Formula, System, Theory, Remark, Result
a-SiO2 slab with 4.1 surface OH per nm², "reaction O-[C3H9Si]* + Hf(OiPr)4 → O-Hf(OiPr)3* + [C3H9Si]OiPr (Hf(OiPr)4 = tetraisopropoxohafnium) at a full inhibitor layer of (dimethylamino)trimethylsilane (bound by SiMe3(NMe2) + H* → SiC3H9* + C2H7N; 2.8 per nm²), less one molecule per cell,, surface cell area 1.45 nm², p = 10 Pa", transition-state theory on ωB97M-V//r²SCAN+rVV10, "not checked against measurements; crowded by its periodic images; from a constrained structure, not a true saddle; one patch of a glass that a learned potential made; the slab has a lower form; the top may be a constrained point on the way into the layer; with estimated vibrations", log10 of the rate constant of the reaction from the adsorbed state in s⁻¹ (250 °C) 6.3
a-Al2O3 slab with 7.2 surface OH per nm², "reaction O-H* + MoF6 → O-MoF5* + HF at a full inhibitor layer of butylphosphonic acid (bound by BuPO3H2 + OH* → PC4H10O3* + H2O; 5.4 per nm²), surface cell area 1.11 nm², p = 10 Pa", transition-state theory on rev-vdW-DF2//r²SCAN+rVV10, "not checked against measurements; from a constrained structure, not a true saddle; one patch of a glass that a learned potential made; the reference layer relaxed to a lower form; the slab has a lower form; with estimated vibrations", log10 of the rate constant of the reaction from the adsorbed state in s⁻¹ (400 °C) -30.0
"amorphous Si3N4 with 4.3 NH2 and 4.3 NH per nm², carrying the product of Ru(tmm)(CO)3 → Ru(tmm)(CO)2* + CO", "reaction Ru(tmm)(CO)2* + H2 → Ru(tmm)(CO)(H2)* + CO, surface cell area 1.16 nm², p = 10 Pa", transition-state theory on rev-vdW-DF2//r²SCAN+rVV10, not checked against measurements; a lower path may exist; its edge-sharing tetrahedra may be unusually reactive; one patch of a glass that a learned potential made; the slab has a lower form; with estimated vibrations, log10 of the rate constant of the reaction from the adsorbed state in s⁻¹ (250 °C) -5.9
bare (0001) face of ruthenium, "reaction Hf(NMe2)4 → C8H23HfN4* + H* (by C-H scission; Hf(NMe2)4 = tetrakis(dimethylamido)hafnium) at a full inhibitor layer of hexamethyldisilazane (bound by SiMe3(NHSiMe3) → Si2C6H18N* + ½ H2; 1.9 per nm²), surface cell area 1.57 nm², p = 10 Pa", transition-state theory on rev-vdW-DF2//r²SCAN+rVV10, not checked against measurements; other bonds change too; with estimated vibrations, log10 of the rate constant of the reaction from the adsorbed state in s⁻¹ (250 °C) 2.5
a-HfO2 slab with 6.7 surface OH per nm², "reaction HfCl4 → HfCl3* + Cl* at a full inhibitor layer of bis(dimethylamino)dimethylsilane (bound by SiMe2(NMe2)2 + H* → SiC4H12N* + C2H7N; 1.7 per nm²), surface cell area 1.19 nm², p = 10 Pa", transition-state theory on rev-vdW-DF2//r²SCAN+rVV10, not checked against measurements; includes a rearrangement of the surface; one patch of a glass that a learned potential made; with estimated vibrations, log10 of the rate constant of the reaction from the adsorbed state in s⁻¹ (250 °C) 1.6